- a shorted capacitor of polar (Pca21) Hf0.5Zr0.5O2 (001) between O-ended IrO2(100) electrodes, 8 cation planes thick, ordered alloy, rutile IrO2 strained to fit the film, abrupt single-domain model, polarization counted from cubic fluorite, with 1/2 O removed and 1/2 F added for each outermost cation at its top interface, polarized away from the top interface: r2SCAN+rVV10 (remark: not checked against measurements; the reference film became distorted at an interface; includes any change in the interface's reconstruction) energy change from the stoichiometric interface (relative to O2 and F2 at 0 K, uncorrected) -1.52 eV per O replaced